DFT results

| formula | symmetry | theory | volume [Å³/atom] |
|---|---|---|---|
| Ru3Pb2Se2 | R-3m | AM05 | 18.9 |